CdCo₂O₃ (P3m1)
functional: DFT (r2SCAN)
remark: not the ground state
volumetric mass density: 5.887 g/cm^3
average nearest-neighbor distance: 1.984 Å
length of lattice vector a: 3.308 Å
c: 8.285 Å
average nearest-neighbor distance at the 4-coordinate Co site: 1.987 Å

MnV3P2 (I4mm)
functional: DFT (r2SCAN)
volumetric mass density: 5.793 g/cm^3
average nearest-neighbor distance: 2.393 Å
length of lattice vector a: 3.478 Å
c: 12.78 Å
average nearest-neighbor distance at the 5-coordinate Mn site: 2.482 Å

MgZnGe₂As₄ (I-4)
functional: DFT (r2SCAN)
volumetric mass density: 4.700 g/cm^3
average nearest-neighbor distance: 2.461 Å
length of lattice vector a: 5.800 Å
c: 11.23 Å
average nearest-neighbor distance at the 4-coordinate Ge site: 2.443 Å

ZnCdAl₂Cl₈ (P1)
functional: r²SCAN+D3(BJ)
volumetric mass density: 2.725 g/cm^3
average nearest-neighbor distance: 2.195 Å
length of lattice vector a: 6.404 Å
cell length b: 6.416 Å
c: 9.079 Å
mean nearest-neighbour (NN) distance of cadmium for a coordination number of 4: 2.660 Å

Ca₈CdPd₃ (P422)
functional: DFT (r2SCAN)
volumetric mass density: 3.601 g/cm^3
average nearest-neighbor distance: 3.092 Å
length of lattice vector a: 7.370 Å
c: 6.387 Å
average nearest-neighbor distance at the 10-coordinate Cd site: 3.221 Å

Sc₃Pb (P6₃/mmc)
functional: DFT (r2SCAN)
volumetric mass density: 6.038 g/cm^3
average nearest-neighbor distance: 3.192 Å
length of lattice vector a: 6.481 Å
c: 5.173 Å
average nearest-neighbor distance at the 12-coordinate Pb site: 3.216 Å

Ta2ZrN3 (P63/mmc)
functional: DFT (r2SCAN)
volumetric mass density: 12.16 g/cm^3
average nearest-neighbor distance: 2.229 Å
length of lattice vector a: 2.973 Å
c: 17.67 Å
average nearest-neighbor distance at the 6-coordinate Zr site: 2.339 Å

AgGaSO₅ (C2/c)
functional: DFT (r2SCAN)
volumetric mass density: 5.157 g/cm^3
average nearest-neighbor distance: 1.663 Å
length of lattice vector a: 6.886 Å
cell length b: 8.818 Å
c: 6.715 Å
angle β between the conventional lattice vectors a and c: 113.8 °